aqueous conversion of [V(C2H4O2)(OH)(H2O)4]²⁺ (octahedral, triplet, ligand bound by 1 carboxyl O, protonated at carboxyl O) to [V(C2H3O2)(H2O)5]²⁺ (capped trigonal prismatic, triplet, ligand bound by 2 carboxyl O), balanced by liquid water; ligand, in any protonation state: acetate / ωB97M-V/SMD//B3LYP-D4 with 12 explicit outer waters and a learned potential's vibrations (remark: not checked against measurements; unsure by about 10 kJ/mol) / standard Gibbs energy change at 25 °C: 14.0 kJ/mol
the reaction Co(tmeda)Cl2(g) + 2 SiH(CH3)3(g) → Co(s) + tmeda(g) + 2 SiCl(CH3)3(g) + H2(g), tmeda: tetramethylethylenediamine / ωB97M-V with measured sublimation enthalpies (remark: this method missed its lab check) / reaction enthalpy at 298 K: -0.81 eV
regular Hf-O bond near the o-Hf0.5Zr0.5O2(100)/a-Al2O3 interface, 0.0 Å into the amorphous Al2O3 from interface 1, total charge 0, reaction: among the atoms of Hf-O + H2O, a step that breaks Al-O, Al-O, Al-O and O-H and forms Zr-O, Hf-O, Al-O, Al-O, Al-O and O-H / HISS (remark: one path at one site in one model; a more direct path may be much lower; more than one step, with one saddle converged; not checked against measurements) / forward barrier: 1.10 eV / reverse barrier: 1.18 eV
a-GaZnO (Ga:Zn = 5:1), Ga atom (bonded to 4 O; 3.90 Å from the defect) at an O vacancy holding one H (charge -1; as H on metal; the missing O was bonded to 3 Ga; nearest metals Ga at 1.8 Å, Ga at 1.8 Å, Ga at 2.5 Å, Ga at 3.4 Å and Ga at 3.7 Å) / LAK on r2SCAN geometries (remark: such values missed their lab check; a learned potential made the glass; metals trap two of the electrons) / quadrupole coupling C_Q of ⁷¹Ga: 10.9 MHz
product complex of the gas-phase ligand exchange Ni(tmeda)Cl2 + Al(CH3)3 → Ni(tmeda)(CH3)Cl + Al(CH3)2Cl, triplet; tmeda: tetramethylethylenediamine / ωB97X-D3(BJ) (ωB97X-V for some structures) / entropy at 298 K and 1 bar relative to the separated reactants: -177.9 J/(mol K)
NaCl-type GaN with 4.17% Li and 8.33% Hf substitution on the cation sublattice, unstressed, disorder represented by a single Ga42Hf4Li2N48 quasirandom cell / r2SCAN+rVV10 (remark: not checked against measurements) / lattice constant a: 4.253 Å
amorphous phase of In-Ga-Zn-O with 2:1:3 cation stoichiometry, O atom (bonded to 1 In, 2 Ga and 1 Zn; to 1 In and 2 Ga without the defect; 3.61 Å from the defect) at interstitial H (charge +1; as a hydroxyl; nearest metals Zn at 2.4 Å, Ga at 2.4 Å, In at 2.4 Å, Zn at 2.6 Å and In at 2.7 Å) / DFT (r2SCAN) (remark: not checked against measurements; a learned potential made the glass; includes a lasting rearrangement of the glass; without the cell's charged background, about 0.2 eV higher per unit of positive charge; with the core hole its sign may differ) / initial-state O 1s binding-energy shift (relative to its element's mean in the defect-free film): 0.54 eV / initial-state O 1s binding-energy shift (relative to the same atom without the defect): 0.51 eV
H_i in a-In-W-Zn-O (In:W:Zn = 3:1:2), average over samples / r2SCAN + transition-state theory (remark: a learned potential made the glass; the activation energy is too high, to judge by measurements on In-Ga-Zn oxides) / log10 of the defect's diffusivity in cm²/s (at 100 °C, Fermi level at the conduction band minimum, with trapping at charge -1): -18.9 / log10 of the defect's diffusivity in cm²/s (at 200 °C, Fermi level at the conduction band minimum, with trapping at charge -1): -15.2 / log10 of the defect's diffusivity in cm²/s (at 300 °C, Fermi level at the conduction band minimum, with trapping at charge -1): -12.9 / log10 of the defect's diffusivity in cm²/s (at 400 °C, Fermi level at the conduction band minimum, with trapping at charge -1): -11.2
missing aluminum atom near the interface of Al0.25Ga0.75N coherently grown on GaN(0001), 1.6 Å from interface 1 toward the Al0.25Ga0.75N interior, Ga-face ((0001)) GaN abutting Al0.25Ga0.75N, 4 N neighbour shell / hybrid DFT (HSE06) (remark: one site in one model; a broken-symmetry spin state) / net spin moment (charge state +1): 0.00 μB / shortest distance across the vacancy, N-N (charge state +1): 3.56 Å / largest Hirshfeld spin of one atom, on N (charge state +1): -0.76 μB
tungsten interstitial in amorphous Al3O3N, net charge +1, mean of per-cell minimum-energy sites / DFT (r2SCAN) (remark: a learned potential made the glass) / Bader charge of W: 0.66 e / net spin moment: 3 μB
polar orthorhombic (Pca21) ZrO2 with uncompensated vacancies on 3.12% of the O sites, (111) film at 0% biaxial strain, Zr32O62 cell, lowest unconstrained path found for polarization reversal in 32 formula units / HSE06 on r2SCAN+rVV10 geometries (remark: not checked against measurements; a path that begins at a vacancy wasn't tried) / switching barrier: 40.8 meV per formula unit
defect complex of N_O and H near the interface of amorphous Al2O3 on amorphous InGaZn4O7, distance from interface 1 into the amorphous InGaZn4O7: 6.4 Å / HISS (remark: one site in one model; a nearby site is lower; a lower state of another sort isn't counted; includes a wider rearrangement of the stack; an unsure charge correction; not checked against measurements) / binding energy (positive if bound) relative to a free H atom (Fermi level at the VBM of amorphous InGaZn4O7): 5.58 eV
reaction AlH2(acac)* → AlH(acac)* + H* on Al-terminated NiAl(100), acac: acetylacetonate / harmonic transition-state theory on rev-vdW-DF2 (remark: this method missed its lab check on barriers; a bond is so stretched that an adsorbate may be little more than its pieces) / log10 of the forward rate constant in s⁻¹ (200 °C): 10.0 / log10 of the forward rate constant in s⁻¹ (300 °C): 10.6 / log10 of the forward rate constant in s⁻¹ (400 °C): 11.0
(0001)-oriented α-Al2O3 with its surface hydroxylated to 15.3 bridging OH per nm², O atom (in CH3AlClO3; bonded to 2 O; accepting an H bond from O) of the adsorbed product of the step O-AlMeCl* + O3 → O-AlCl(OOOMe)* (earlier: AlMe2Cl monomer binds at O-H and loses Me as CH4), coverage = 0.73/nm2 / r2SCAN ΔSCF on r2SCAN+rVV10 geometries (remark: not checked against measurements; the product may have lower forms) / initial-state part of the O 1s shift (relative to O bonded to 2 O in gaseous O3): -6.07 eV
an N dangling bond (backed by three Ga) near the interface of HfO2 on GaN(0001), 1.2 Å into the GaN from interface 2, the N face, (000-1), of GaN against HfO2, total charge 0, reaction: N-H → bare N + H on a nearby anion / DFT (r2SCAN) (remark: one path at one site in one model; not checked against measurements) / forward barrier: 1.94 eV / reverse barrier: 0.43 eV / reaction energy (final less initial state): 1.51 eV
amorphous phase of In-Ga-Zn-O with 3:2:1 cation stoichiometry, O atom (bonded to 1 In and 2 Ga; 2.65 Å from the defect) at an O vacancy holding one H (charge -1; as H on metal; the missing O was bonded to 1 In and 2 Ga; nearest metals Ga at 1.8 Å, In at 2.4 Å, Ga at 2.8 Å, In at 3.4 Å and Ga at 3.5 Å) / LAK on r2SCAN geometries (remark: such values missed their lab check; a learned potential made the glass; it may ionize in a larger cell; metals trap two of the electrons, and in HSE06 such forms are almost never as stable as charge +1) / quadrupole coupling C_Q of ¹⁷O: 5.05 MHz